Computed values

Q: What does WC give for tetragonal PdNiSi4 [#123] (remark: doubtful: it includes the strain energy of another functional's geometry)?
A: The energy of mixing from NiSi2 and PdSi2 in the Fm-3m structure is 14.41 meV/atom.

Task: estimate the hybrid DFT (HSE06) result for cubic PdNi3Si8 [#221] (remark: doubtful: it includes the strain energy of another functional's geometry).
Answer: energy of mixing from NiSi2 and PdSi2 in the Fm-3m structure 14.98 meV/atom